Simulation summary

crystal, space group, functional, cell volume per atom [Å³ per atom]
Sc₇ZrO₄, R3m, r2SCAN, 15.6
inverse spinel Mg2SnO4, Imma, r2SCAN, 11.5
La₃YO₆, Ia-3, HSE06, 17.4
NiSc₄N₄, I4/mmm, r2SCAN, 11.6